PBEsol on r²SCAN geometries run on hexagonal TaN in P-62m, Mg interstitial migration (remark: not checked against measurements; may not be converged with the cell's size) finished: solution energy at the highest saddle point, relative to bulk Mg = 10.32 eV
r2SCAN run on hexagonal TiB2 in P6/mmm, Ga interstitial migration (remark: not checked against measurements; may not be converged with the cell's size) finished: solution energy at the highest saddle point, relative to bulk Ga = 12.35 eV